Calculated properties

r2SCAN meta-GGA gives Ba8Sr6Ir (R-3) a J_s of 0.014 T and a spin polarization at E_F of 15 %. r2SCAN meta-GGA predicts that Ca4Bi2O9 (P-3c1, no. 165) has a density-of-states mass of conduction electrons of 0.51 m₀, a N_C (300 K) of 9.2e+18 cm^-3, a spacing of the two lowest CBs of 0.41 eV, an effective mass of a hole (m*_h) of 3.9 m₀, a hole DOS mass m_dh of 7.4 m₀ and a N_V (300 K) of 5e+20 cm^-3. r2SCAN meta-GGA gives Ba2TaVS6 (C2/m, no. 12) a first-neighbor distance r(V–S) of 2.40 Å, a first-neighbor distance r(Ta–S) of 2.42 Å and a first-neighbor distance r(Ba–S) of 3.15 Å. HSE06 hybrid DFT gives Au3Sb (Pm-3m) a computed VBM–CBM gap of 0.00 eV. r2SCAN meta-GGA predicts that La8CoRhAu2 (P2/m, no. 10) has a ρλ along the worst axis of 31.1 ×10⁻¹⁶ Ω m². r2SCAN meta-GGA predicts that Ba2Au3Sn5 (C2/c, no. 15) has a 5d-projected local density of states at the Fermi level per eV per barium atom of 0.23, a 5d-projected local density of states at the Fermi level per eV per gold atom of 0.068, a 5s-projected local density of states at the Fermi level per eV per tin atom of 0.038 and a 5p-projected local density of states at the Fermi level per eV per tin atom of 0.30. r2SCAN+rVV10 predicts that NaHIBr (Cm, no. 8) has an electron m* (∥ c) of 0.15 m₀, a b-axis electron effective mass of 2.9 m₀ and an electron effective mass m* parallel to the reciprocal axis a* of 7.4 m₀. r2SCAN meta-GGA gives ScPt2Ga (I4/mmm, no. 139) a free-carrier plasma frequency of 2.48 eV, a r.m.s. Fermi speed of 4.82 ×10⁵ m/s, a ρ_0 × λ of 42.2 ×10⁻¹⁶ Ω m², a min. plasma freq. of 2.15 eV, a Drude plasma energy (maximum over directions) of 3.03 eV and a product of bulk resistivity and mean free path (ρ_0λ) along the optimal axis of 29.7 ×10⁻¹⁶ Ω m².